{"formula": "In₃GaTe₄", "case": "two-dimensional crystal", "xc": "DFT-PBE", "direction-averaged hole mass mh (harmonic mean) [m0]": 2.860}